First-principles data

Compound & Case & Functional & Remark & Stable charge state q for any E$_F$ in the a-InGaZnO$_4$ gap [e] \\
\hline
F-decorated O vacancy near the interface of amorphous Al$_2$O$_3$ on amorphous InGaZnO$_4$ & at a depth of 0.4 Å in amorphous Al$_2$O$_3$ from interface 2 & HISS & one site in one model; shallow levels aren't counted & 1 \\
interstitial-type H defect near the boundary of non-crystalline SiO$_2$ on non-crystalline InGaZnO$_4$ & depth of 3.5 Å in amorphous InGaZnO$_4$ from interface 1, 1 O neighbor(s) in charge state +1, 1 Ga neighbor(s) in charge state -1 & r²SCAN & one site in one model; shallow levels aren't counted & 1 \\